Computed values

[rev-vdW-DF2] CH3CH2CHC/HfSi(210) adsorption system (Si-terminated surface, crystal axes chosen so that b < c < a): net Bader charge of the adsorbate = -1.40 e, Δφ on adsorption at 1.07 nm² per adsorbate = -0.34 eV, highest unscaled harmonic adsorbate frequency ω_max = 3018 cm⁻¹
[LAK on r2SCAN+rVV10 geometries] Se-site-doped 2H-WSe2 (P63/mmc) with an atomic ratio P/(Se + P) of 1% (3.2×10²⁰ cm⁻³), bulk layered crystal, periodic array of neutral dopants, at the undoped r2SCAN+rVV10 lattice, no spin-orbit coupling (remark: the same calculation in HSE06 missed its lab check): conductivity effective mass of the undoped host with the same number of holes in the rigid-band model = 0.827 m0, unscreened Drude plasma frequency of the pure host with equivalent rigid-band hole doping = 0.733 eV
[HSE06 ΔSCF on r2SCAN geometries] orthorhombic disilicon dinitride oxide [Cmc2_1], (C_N + V_N) complex, charge +2, atom: N with 4 Si at 1.79 to 2.04 Å, 4.5 Å from the defect (remark: such values missed their lab check): ΔEB(N 1s) relative to the perfect crystal = 2.26 eV
[PBEsol on HSE06 geometries] rutile stannic oxide, (Ga_Sn + Nb_Sn) complex, charge +1, spin 1/2, about Cs symmetry: integrated spin density summed over all Ga sites = -0.01 electrons, integrated spin density summed over all Nb sites = 0.00 electrons, integrated spin density summed over all O sites = 1.03 electrons, integrated spin density summed over all Sn sites = -0.03 electrons
[ωB97M-V/C-PCM//B3LYP-D4] rupture of the Si–N linkage of Si(NH2)3–NH2 (a molecular model of silicon nitride) on reaction with the F⁻ ion in water, 1 further explicit water, etchant at 1 mol/L, associative path (remark: this method missed its lab check; with so few waters the separated reactants lie too high, so the etchant seems too reactive): ΔG(separated reactants → reactant complex) at 25 °C = 22.3 kJ mol⁻¹, Gibbs free energy change at 25 °C from the separated reactants to transition state 1 (Si-F bond-forming step) = 46.4 kJ mol⁻¹, ΔG(INT1, adduct) at 25 °C relative to separated reactants = 27.9 kJ mol⁻¹, ΔG(separated reactants → TS2) at 25 °C (H transfer) = 37.7 kJ mol⁻¹, ΔG(IM2) relative to isolated reactants (adduct, T = 25 °C) = 45.4 kJ mol⁻¹, Gibbs free energy of TS3 (Si-N bond cleavage) relative to the separated reactants at 25 °C = 71.1 kJ mol⁻¹
[r2SCAN+rVV10] Y,W-codoped polar orthorhombic HfO2 (Pca2₁) with 6.25% Y and 3.12% W on the cation sites, stress-free, one quasi-random Hf29Y2WO64 cell (remark: not checked against measurements): unit-cell edge length a = 5.244 Å, b-axis lattice constant = 5.033 Å, cell length c = 5.059 Å
[HISS] V_O defect in the vicinity of the interface between a-Al2O3 and the (001) surface of SnO, 2.7 Å into the SnO from interface 1 (remark: one site in one model; one charge is only metastable; includes a wider rearrangement of the stack; an unsure charge correction; the same calculation in HSE06 missed its lab check): ε(+2/+1) − E_VBM, SnO = 1.10 eV, ε(+1/0) − E_VBM, SnO = 2.37 eV
[r2SCAN on HSE06 geometries] ferroelectric orthorhombic hafnia, (La_Hf + H_i) complex, charge -1, spin 1/2, about C1 symmetry (remark: this charge is never the stable one; the electron may be partly the host's own): integrated spin density summed over all H sites = 0.49 electrons, integrated spin density summed over all Hf sites = 0.06 electrons, integrated spin density summed over all La sites = 0.01 electrons, integrated spin density summed over all O sites = 0.43 electrons
[transition-state theory with Eckart tunneling on ωB97M-V//ωB97X-D3(BJ)] gas-phase oxidative addition Rh(hfac)(CO)2 + Si2H6 → Rh(SiH3)2(hfac)(CO)2, hfac = 1,1,1,5,5,5-hexafluoropentane-2,4-dionate, hfac: hexafluoroacetylacetonate (remark: this method missed its lab check on rates; may be far slower at low pressure): log10 of the fraction of collisions leading to reaction at 100 °C (high-pressure limit) = -15.0, log10 of the fraction of collisions leading to reaction at 200 °C (high-pressure limit) = -13.0, log10 of the fraction of collisions leading to reaction at 300 °C (high-pressure limit) = -11.7, log10 of the fraction of collisions leading to reaction at 400 °C (high-pressure limit) = -10.7
[HSE06 hybrid DFT] periclase (magnesia), (Na_Mg + Na_Mg) complex, charge 0, spin 1, about D2h symmetry, nucleus: O with 4 Mg at 2.05 to 2.19 Å and 2 Na at 2.30 Å, with the most spin, mean of 2 alike (remark: HSE06, which gave the structure, may spread the hole too far): isotropic part of the ¹⁷O hyperfine tensor = -16.5 MHz, electron–nuclear dipolar coupling constant T for ¹⁷O (A∥ = A_iso + 2T) = -50.8 MHz, ¹⁷O nuclear quadrupole coupling e²Qq/h = -13.0 MHz, ηQ = 0.08, spin-up minus spin-down electron count in the atom's Voronoi cell = 0.666 electrons, l = 0 projected spin population in the atom's PAW sphere = 0.009 electrons
[harmonic transition-state theory on r2SCAN+rVV10//rev-vdW-DF2] reaction NH3* + O* → NH2* + OH* on Ir(111) precovered with 6.8 CN per nm², 1.03 nm² cell (remark: the same calculation in rev-vdW-DF2 missed its lab check on clean surfaces' barriers; the layer rearranges into a higher form than its reference, and a lower one may exist; the search may have missed a lower arrangement of the layer): common logarithm of the rate constant of the forward reaction in s⁻¹ per site, at 200 °C and unit coverages = -1.6, common logarithm of the rate constant of the forward reaction in s⁻¹ per site, at 300 °C and unit coverages = 1.1, common logarithm of the rate constant of the forward reaction in s⁻¹ per site, at 400 °C and unit coverages = 3.0, log10 of the reverse rate coefficient in s⁻¹ per surface site at 300 °C, for unit coverages of the reacting species = 7.9
[DD-r2SCAN] ordered Hf0.5Zr0.5O2 [Pc], (Ga_Hf + V_O) complex, on the O site with 2 Hf + 1 Zr neighbours at a mean 2.11 Å, net spin 1 μB at charge 0 and 0 μB at charge -1 (remark: one charge is never the lowest (negative U); such values missed their lab check): photon energy of vertical emission on electron capture at charge 0, if radiative = 0.92 eV, vertical optical ionization energy, electron to the conduction band, initial charge state -1 = 4.32 eV